DFT results

polar dissociation of an isolated CoCl(CO) molecule to Co(CO)⁺ and Cl⁻ by electron impact; ωB97M-V//ωB97X-D3(BJ) (remark: not checked against measurements); thermodynamic threshold (T = 0 K) 7.75 eV